DFT results

compound; space group; system; theory; density of states within about 0.2 eV of the Fermi level [states/eV per atom]; mean Fermi velocity [10⁵ m/s]; spin polarisation near the Fermi level [%]; largest spin moment on one atom [μB]; Drude plasma energy (mean over directions) [eV]; Drude plasma energy (in the basal plane) [eV]
tetragonal IrRuCo2; P4/mmm, #123; lattice parameters set to TaRuCo2 values; GGA-PBE; 1.348; 3.686; -10.04; 0.989; 6.945; 7.056